Formula & Space group & Case & Theory & Remark & Result & experimental value \\
\hline
SrInBF6 & P1 & sheet, 1 layer & rVV10 & - & formation energy -2.99 eV per atom & - \\
Mg4ZnSTe3Se & P1 & - & r2SCAN+rVV10 & - & volume 28.4 Å³ per atom & - \\
kesterite Cu$_{2}$Se$_{4}$SnZn & - & Te atom occupying a Cu lattice site ($\mathrm{Te_{Cu}}$) (site 1 of 2), 1-in-8 replacement & r²SCAN & - & calculated gap between filled and empty levels 0.000 eV & - \\
4H-GaSe & - & Cd atom occupying a Ga lattice site ($\mathrm{Cd_{Ga}}$) (site 2 of 4), with 12.5% cadmium & r2SCAN+D3(BJ) & - & lattice constant a 3.777 Å; lattice constant c 32.01 Å; mean distance from the doped site to its 4 nearest neighbours 2.604 Å; change in volume per atom 0.630 % & - \\
YIr2B2 & Fddd & (010) surface, 6.9 Å film & SevenNet-0 (machine-learned potential) & - & surface energy 1.33 J/m² & - \\
fcc Co (111) & - & 14.0 Å thin film & GGA-PBEsol & - & work function 5.17 eV & Co (fcc, Fm-3m): work function = 5 eV \\
rhombohedral Mn$_{2}$SiY & R3m & - & HSE06 & - & density of states within about 0.2 eV of the Fermi level 0.499 states/eV per atom; mean Fermi velocity 3.205 10⁵ m/s & - \\
trigonal ordered In$_{0.75}$Al$_{0.25}$As (11-20) & P3m1 & 4.2 Å thin film & r²SCAN & - & surface energy 0.47 J/m² & - \\
tetragonal Cr$_{2}$Rh$_{3}$Zn (101) & P4/mmm & 5.7 Å thin film & GGA-PBEsol & - & net magnetic moment 0.96 μB per atom & - \\
monoclinic SSb$_{6}$Se$_{3}$Te$_{5}$ & Cm & 2D sheet, 1L nanosheet & rVV10 & - & cleavage energy 0.41 J/m² & - \\
B1 NY & - & - & GGA-PBEsol & - & calculated gap between filled and empty levels 0.073 eV & - \\
orthorhombic Ba$_{2}$O$_{4}$Si & - & Sr atom occupying a Ba lattice site ($\mathrm{Sr_{Ba}}$) (7-fold site), 1-in-8 replacement & SOGGA11 & doubtful: it includes the strain energy of another functional's geometry & substitution energy -0.05 eV & - \\
tetragonal O$_{2}$Sb$_{3}$Sr$_{6}$ (101) & I4/mmm & 4.9 Å thin film & HSE06 & doubtful: it includes the strain energy of another functional's geometry & surface energy 0.52 J/m² & - \\
cubic Mg$_{7}$Sb & Fm-3m & Mn atom occupying a Mg lattice site ($\mathrm{Mn_{Mg}}$) (next to 12 Mg), 1-in-28 replacement & HSE06 & doubtful: it includes the strain energy of another functional's geometry & substitution energy 0.22 eV & - \\
orthorhombic AgNbRb$_{2}$S$_{4}$ (010) & Fddd & 10.1 Å thin film & HSE06 & - & surface energy 0.21 J/m² & - \\
NiVO4 & C2/m & (110) surface, 10.5 Å film & GGA-PBEsol & - & work function 6.30 eV & - \\
CaLaS2 & P4/mmm & (110) surface, 14.3 Å film & SevenNet-l3i5 (machine-learned potential) & - & surface energy 0.42 J/m² & - \\
trigonal HfN$_{6}$TiZr$_{4}$ & P3m1 & Se atom occupying a N lattice site ($\mathrm{Se_{N}}$) (site 1 of 6), 1-in-18 replacement & HISS & - & density of states within about 0.4 eV of the Fermi level 0.257 states/eV per atom & - \\
monoclinic COZr$_{4}$ & P2/m & neutral C interstitial ($\mathrm{C_{i}}$), 24-atom simulation cell & r²SCAN & - & largest shift of a host atom 0.148 Å & - \\
rhombohedral Al$_{8}$Cr$_{5}$ & R3m & - & AM05 & - & density of states within about 0.4 eV of the Fermi level 0.860 states/eV per atom; spin polarisation near the Fermi level -0.40 %; largest spin moment on one atom 0.760 μB & - \\
trigonal MoN$_{2}$Zr (10-10) & P31m & 15.1 Å thin film & HSE06 & doubtful: it includes the strain energy of another functional's geometry & surface energy 3.19 J/m² & - \\
rhombohedral Fe$_{3}$Ga$_{2}$ (10-11) & R-3m & 13.5 Å thin film & r²SCAN & - & work function 4.31 eV & - \\
tetragonal BaPtSi$_{3}$ & I4mm & Au atom occupying a Pt lattice site ($\mathrm{Au_{Pt}}$), 1-in-5 replacement & AM05 & - & density of states within about 0.4 eV of the Fermi level 0.324 states/eV per atom & - \\
monoclinic S$_{5}$Se$_{5}$Ta$_{2}$W$_{3}$ & Cm & neutral S vacancy ($\mathrm{V_{S}}$) (site 2 of 5), 30-atom host supercell, chemical potentials taken from the elemental phases & r2SCAN+D3(BJ)-ATM & - & formation energy 3.54 eV & - \\